Calculated properties

Within r2SCAN, an O atom (bonded to 1 Ga and 3 Zn at 1.84 to 2.16 Å) in reduced-density amorphous InGaZnO4 (ρ = 4.75 g cm⁻³) (quenched structure 1, no defects) (remark: such values missed their lab check; a learned potential made the glass) is found to have a C_Q(¹⁷O) of 3.24 MHz and an electric field gradient asymmetry parameter of 0.47.
One CO2 molecule in non-crystalline silicon oxycarbide containing 9 atom % C but no H (simulation cell Si42C10O64) (single-cell bottleneck in a ring containing 7 silicon and 7 oxygen atoms, center-to-nearest-atom distance 2.27 Å in the pristine glass, closest approach 2.43 Å between C and O) was studied in transition-state theory on r2SCAN+rVV10 (remark: not checked against measurements; the glass is a bond-switching model; for the intact gas, which may also react with the glass; uncertain by an order of magnitude or more; a real film may be far more permeable), where its log₁₀[P/(mol m⁻¹ s⁻¹ Pa⁻¹)] (that cell, dilute gas, 200 °C) equals -23.6, its log₁₀[P/(mol m⁻¹ s⁻¹ Pa⁻¹)] (that cell, dilute gas, 400 °C) equals -21.3 and its log₁₀[P/(mol m⁻¹ s⁻¹ Pa⁻¹)] (that cell, dilute gas, 900 °C) equals -18.9.